With r²SCAN+rVV10 + SOC, we obtain for a single Ti adatom on a free-standing MoS2 (2H) monolayer at 2% biaxial compression (remark: the same atoms are lower as another defect; such values missed their lab check) a transition level above valence band (+1/0) of 1.11 eV, a transition level below conduction band (+1/0) of 0.81 eV, a transition level relative to the vacuum level (+1/0) of -4.92 eV, a transition level above valence band (0/-1) of 2.00 eV, a transition level below conduction band (0/-1) of -0.08 eV and a transition level relative to the vacuum level (0/-1) of -4.03 eV.
With HSE06, we obtain for F on O's site next to Hf on Si's site in alpha-quartz SiO2 (space group P3221) (net spin 0 μB at charge +1 and 1 μB at charge 0, in a metastable form at charge +1) (remark: it has rearranged away from the named sites; one charge is never the lowest (negative U)) a transition level above valence band (+1/0) of 5.56 eV and a transition level below conduction band (+1/0) of 2.26 eV.
With DD-r²SCAN, we obtain for the Be–Mg complex (BeB–MgB) in c-BN (in its lowest form at each charge) (remark: not checked against measurements) a transition level above valence band (0/-1) of 0.85 eV, a pressure coefficient of the transition level's height above the valence band (0/-1) of 1 meV/GPa and a pressure coefficient of the transition level's depth below the conduction band (0/-1) of 2 meV/GPa.
With r²SCAN+rVV10 with HSE06 band edges + a hydrogenic model with r²SCAN's band mass, we obtain for Er on Hf's site in 1T-HfS2 (space group P-3m1) (remark: this method missed its lab check; 4f levels left out) a transition level above valence band (0/-1) of 0.03 eV and a transition level below conduction band (0/-1) of 1.82 eV.